hexagonal vanadium mononitride [P-6m2], In diffusion by exchange with a vacancy, starting from In on N's site and a vacancy of N, whose lowest pair has In moved to V's site, rich limits set by the pure elements or spontaneous vacancies, ignoring other compounds / PBEsol on r²SCAN geometries (remark: the same calculation in r2SCAN missed its lab check; a structure wasn't relaxed in its final electronic state; an upper bound; diffusion in real samples may be far faster) / activation energy of diffusion with equilibrium vacancies, V-rich: 3.59 eV / activation energy of diffusion with equilibrium vacancies, N-rich: 6.35 eV
cubic trinickel silicide [Pm-3m], Rh diffusion by exchange with a vacancy, on Ni's site, paired with a vacancy of Ni, rich limits set by the pure elements or spontaneous vacancies, ignoring other compounds / r2SCAN (remark: this method missed its lab check; an upper bound; diffusion in real samples may be far faster) / activation energy of diffusion with equilibrium vacancies, Ni-rich: 2.63 eV / activation energy of diffusion with equilibrium vacancies, Si-rich: 2.05 eV
hexagonal osmium [P6_3/mmc], Ag diffusion by exchange with a vacancy, on Os's site, paired with a vacancy of Os / RPBE on r²SCAN geometries (remark: the same calculation in r2SCAN missed its lab check on differences between solutes) / activation energy of diffusion with equilibrium vacancies: 5.48 eV / activation energy for diffusion with a frozen-in vacancy concentration: 2.41 eV
tetragonal dititanium nitride [P4_2/mnm], Bi diffusion by exchange with a vacancy, on Ti's site, paired with a vacancy of Ti, rich limits set by the pure elements or spontaneous vacancies, ignoring other compounds / RPBE on r²SCAN geometries (remark: the same calculation in r2SCAN missed its lab check; diffusion in real samples may be far faster) / activation energy of diffusion with equilibrium vacancies, Ti-rich: 3.78 eV / activation energy of diffusion with equilibrium vacancies, N-rich: 2.01 eV
ScAl [Pm-3m], Ir migration by the vacancy mechanism, on Al's site, paired with a vacancy of Al, rich limits set by the pure elements or spontaneous vacancies, ignoring other compounds / r2SCAN (remark: this method missed its lab check; the whole cell distorts, so it may depend on the cell's size; an upper bound; diffusion in real samples may be far faster) / activation energy of diffusion with equilibrium vacancies, Sc-rich: 3.03 eV / activation energy of diffusion with equilibrium vacancies, Al-rich: 4.01 eV
cubic tantalum metal [Im-3m], K diffusion by exchange with a vacancy, on Ta's site, paired with a vacancy of Ta / RPBE on r²SCAN geometries (remark: the same calculation in r2SCAN missed its lab check on differences between solutes; may not be converged with the cell's size) / activation energy of diffusion with equilibrium vacancies: 2.71 eV / activation energy for diffusion with a frozen-in vacancy concentration: -0.24 eV
MoN [Pnma], Hf migration by the vacancy mechanism, on Mo's site, paired with a vacancy of Mo, axes b < c < a, rich limits set by the pure elements or spontaneous vacancies, ignoring other compounds / r2SCAN (remark: this method missed its lab check; the perfect host can distort, which makes this less sure; a structure wasn't relaxed in its final electronic state; diffusion in real samples may be far faster) / activation energy of diffusion with equilibrium vacancies, Mo-rich: 3.50 eV / activation energy of diffusion with equilibrium vacancies, N-rich: 2.48 eV
hexagonal molybdenum phosphide [P-6m2], Cd diffusion by exchange with a vacancy, on P's site, paired with a vacancy of P, rich limits set by the pure elements or spontaneous vacancies, ignoring other compounds / optB86b-vdW on r²SCAN geometries (remark: the same calculation in r2SCAN missed its lab check; diffusion in real samples may be far faster) / activation energy of diffusion with equilibrium vacancies, Mo-rich: 3.52 eV / activation energy of diffusion with equilibrium vacancies, P-rich: 4.89 eV
tetragonal Ti2CN [I4_1/amd], V_Ti-mediated Ca_Ti diffusion, an ordered alloy / r2SCAN (remark: this method missed its lab check; diffusion in real samples may be far faster) / Ea for diffusion, equilibrium cv, vs. bulk Ti: 10.03 eV
Ti3SiC2 [P63/mmc], Li migration by the vacancy mechanism, on Si's site, paired with a vacancy of Si / r2SCAN (remark: this method missed its lab check; diffusion in real samples may be far faster) / Ea for diffusion, equilibrium cv, vs. bulk Si: 3.00 eV
orthorhombic dinickel silicide [Pnma], Mg diffusion by exchange with a vacancy, on Ni's site, paired with a vacancy of Ni, axes b < a < c, rich limits set by the pure elements or spontaneous vacancies, ignoring other compounds / RPBE on r²SCAN geometries (remark: the same calculation in r2SCAN missed its lab check; diffusion in real samples may be far faster) / activation energy of diffusion with equilibrium vacancies, Ni-rich: 2.28 eV / activation energy of diffusion with equilibrium vacancies, Si-rich: 1.51 eV
cubic ruthenium monosilicide [Pm-3m], Au diffusion by exchange with a vacancy, on Si's site, paired with a vacancy of Si, rich limits set by the pure elements or spontaneous vacancies, ignoring other compounds / optB86b-vdW on r²SCAN geometries (remark: the same calculation in r2SCAN missed its lab check; may not be converged with the cell's size; diffusion in real samples may be far faster) / activation energy of diffusion with equilibrium vacancies, Ru-rich: 2.07 eV / activation energy of diffusion with equilibrium vacancies, Si-rich: 2.68 eV